Simulation summary

We ran r2SCAN+rVV10 on TiCl4 on AlN(0001) where each top Al atom carries either OH (three in four) or H2O (one in four) (not dissociated, surface concentration 1.00E14 cm-2) (remark: the slab has an unscreened polarization field; the surface is metastable, as it has a lower form; a bond of the surface opens) and found that its net Bader charge on the adsorbate is -0.04 e and its vacuum level shift on adsorption is 0.88 eV.